Simulation summary

Ti6BSi2 [No. 189], -0.8% biaxial strain in the (0001) plane by WC → calculated bandgap energy 0.00 eV
yttrium monochloride (YCl), two-dimensional crystal by PBEsol+SOC → near-Fermi-level density of states (DOS, window half-width ≈ 0.2 eV) 1.554 states/eV per atom